First-principles data

Cu₃MnNi₄ [Fmm2] by DFT (PBEsol) (remark: doubtful: the cell and its end members may not have kept one structure) => energy of mixing from NiCu and NiMn in the Pmmn structure 1.665 meV/atom
InScSb₂Se₆ [R3m] by r2SCAN+rVV10 => energy of formation -0.77 eV per atom
Ni₆YP₄ [P6̄m2] by DFT (PBEsol) => density of states within about 0.4 eV of the Fermi level 0.513 states/eV per atom, shear modulus (Hill average) 76.05 GPa, Young's modulus (Hill average) 201.7 GPa, elastic constant C11 291.6 GPa, elastic constant C12 147.3 GPa, elastic constant C13 137.8 GPa
ZrGeO₄ [Cmmm], [100] axis strained by -2.25%, remaining dimensions unchanged by hybrid DFT (HSE06) => computed smallest direct gap 3.253 eV
Zn₄SSeTe₂ [Pmm2] by PET-MAD-S 1.6 (machine-learned potential) => lowest optical phonon at the zone centre (negative if imaginary) -112.4 cm⁻¹
SnTiSc₂N [P4/mmm] by PET-OMat-S (machine-learned potential) => lowest optical phonon at the zone centre (negative if imaginary) 121.7 cm⁻¹
CdRbPO₄ [I4̄] by optB88-vdW => energy of formation -2.04 eV per atom
Zn₃Cd₂Se₅ [I4̄m2] by LMBJ => computed band gap 2.32 eV
wurtzite BP [P6₃mc] by r2SCAN+D3(BJ) => highest zone-centre vibration of the computed cell 825.8 cm⁻¹
Al₇Cu₂ [P3̄1m], keeping the Ag₂Al₇ lattice by DFT (r2SCAN) (remark: doubtful) => density of states within about 0.2 eV of the Fermi level 0.340 states/eV per atom
CdMgSSe [Pmm2], biaxially strained by +1.6% in the (010) plane, cell otherwise fixed by BLYP+D3 => computed band gap 1.75 eV
Al₂CoFe [Fm3̄m], at 10 GPa by PET-OMAD-S (machine-learned potential) => bulk modulus 228 GPa